Fe7Co2 (P-3m1), Au substituting for Fe (next to 4 Co and 4 Fe), 1 in 28 / r2SCAN meta-GGA / density of states N(E) averaged over approximately EF ± 0.4 eV 0.504 states/eV per atom / near-EF spin polarization -48.31 % / total spin magnetic moment of the cell 87.66 μ_B / largest on-site spin moment 2.922 μ_B
Au₈Pt₄Ca (C2/m, no. 12), neutral Au monovacancy (VAu) (next to 5 Au, 1 Ca and 4 Pt), 26-atom supercell / r2SCAN meta-GGA / density of states N(E) averaged over approximately EF ± 0.4 eV 0.442 states/eV per atom
AgTa₈ (I4/mmm, no. 139), Ag-site Li (LiAg), substituted fraction x = 1/5 / HSE06 hybrid DFT / density of states N(E) averaged over approximately EF ± 0.4 eV 0.708 states/eV per atom
Ti3Cu4In (P4/mmm), Zn substituting for In, 1 in 4 / r2SCAN meta-GGA / density of states N(E) averaged over approximately EF ± 0.4 eV 0.652 states/eV per atom / near-EF spin polarization 12.77 % / total spin magnetic moment of the cell 9.549 μ_B / largest on-site spin moment 0.973 μ_B
GeSi₁₂C₃ (Cm, no. 8), C-site Al (AlC) (site 1 of 3), substituted fraction x = 1/6 / DFT-LDA / density of states N(E) averaged over approximately EF ± 0.4 eV 0.148 states/eV per atom
Ir₃Nb (Pm3̄m, no. 221), Ir-site vanadium, substituted fraction x = 1/24 / r2SCAN meta-GGA / density of states N(E) averaged over approximately EF ± 0.4 eV 0.449 states/eV per atom
W₃Ta₃C₂N₄ (P3m1, no. 156), N-site P (PN) (site 3 of 4), substituted fraction x = 1/16 / HSE12s / density of states N(E) averaged over approximately EF ± 0.4 eV 0.134 states/eV per atom
GaVHf (Imma, no. 74), vanadium-site Ti (Ti_V), substituted fraction x = 1/12 / HSE06 hybrid DFT / density of states N(E) averaged over approximately EF ± 0.4 eV 0.688 states/eV per atom